Calculated properties

| crystal | system | theory | remark | result |
|---|---|---|---|---|
| free-standing (001) slab of monoclinic (P21/c) Hf$_{0.5}$Zr$_{0.5}$O$_{2}$ with 6 cation layers | Hf planes alternating with Zr planes, HCl coverage: 2 per 27 Å² cell on each face | r2SCAN+rVV10 | the same calculation in HSE06 missed its lab check; sensitive to the arrangement of H; the k-mesh can miss a band edge | ionisation energy (from the bulk band edge, face with the higher vacuum level) 9.05 eV; ionisation energy (from the bulk band edge, face with the lower vacuum level) 8.89 eV |
| freestanding HfO$_{2}$ membrane with (110) faces and 8 cation layers, derived from the polar oIII polymorph (Pca2_1) | c-axis polarization, 2 H$_{2}$O added to each side of the slab, in-plane cell area 36 Å² | one-shot HSE06 on r2SCAN+rVV10 orbitals and geometries | not checked against measurements; sensitive to the arrangement of H; the k-mesh can miss a band edge | ionisation energy (mean of both faces) 7.56 eV; electron affinity (mean of both faces) 1.23 eV; theoretical band gap (counting any surface states) 6.3 eV |
| freestanding ZrO$_{2}$ membrane with (111) faces and 3 cation layers, derived from the polar oIII polymorph (Pca2_1) | uncapped clean surfaces, c-axis polar | HSE06 on r2SCAN+rVV10 geometries | not checked against measurements; the k-mesh can miss a band edge | ionisation energy (polarization's positive face) 7.03 eV; ionisation energy (polarization's negative face) 7.88 eV; electron affinity (polarization's positive face) 2.29 eV; electron affinity (polarization's negative face) 3.13 eV; theoretical band gap (counting any surface states) 4.8 eV |